DFT results

a-SiO2 (1.4 free OH nm⁻²), etch step (*O)2Si(OH)2 + H2O(g) + H2O(g) → (*O)Si(OH)3 + *OH + H2O(g) (H2O breaking the Si-O back bond, with a second H2O as the proton's relay; once the site has reacted with 1 H2O), Si site with initial Si-O bond lengths of 1.61, 1.62, 1.63 and 1.63 Å, cleavage of the 1.63 Å bond, 1.45 nm² surface cell; RPBE//r²SCAN+rVV10 (remark: r2SCAN+rVV10 missed its lab check on barriers; one patch of a glass that a learned potential made; one site of one small amorphous model; the barrier may be largely the molecule's release from another site; the surface is metastable, as it has a lower form); activation energy Ea with respect to the adsorbed reactant state 0.70 eV; barrier height relative to the separated reactants 0.63 eV; E(TS) − E(adsorbed products) 0.49 eV